In₂GaP₂As (Cm); PET-OMAD-S+D3(BJ) (machine-learned potential); formation enthalpy -0.20 eV per atom
MgY2SiO6 (R-3), neutral Mg vacancy, 40-atom cell; DFT (PBEsol); net magnetic moment of the simulation cell (spin only) 2 μ_B; largest local spin magnetic moment μ_spin 0.176 μ_B
CoSn2, (100) film, about 13 Å thick, with Ge for the outermost Sn; DFT (LDA); DOS near E_F (about ±0.2 eV) 0.643 states/eV per atom
Co2AgCu (R-3m), (11-20) surface, 6.5 Å film; DFT (r2SCAN); work function φ 4.25 eV
CdI₂ (P3̄m1), sheet, 1L; mBEEF; harmonic mean of the directional hole effective masses 0.797 mₑ
TaVP2O10 (P4mm); DFT (PBEsol); one-third of the trace of the high-frequency dielectric tensor 4.581; zero-frequency electronic refractive index (directional average) 2.140
Pd₃AsSe (C2/m); PET-OMAD-S (machine-learned potential); Hill-averaged shear modulus G_H 27.18 GPa; Hill Young's modulus E_H 74.79 GPa; Poisson's ratio from the Hill-averaged bulk and shear moduli 0.376; v_L (polycrystal) 3.904 km/s; transverse acoustic velocity v_T in polycrystalline form 1.740 km/s; θ_D from elastic constants 225.1 K
PtS2 (Fd-3m), neutral S-on-Pt antisite, 24-atom cell; DD-r2SCANH; theoretical largest E_g near the Fermi energy 1.014 eV; theoretical energy gap between occupied and unoccupied states 1.014 eV [measured: undoped PtS2 (P-3m1): band gap 0.95 eV]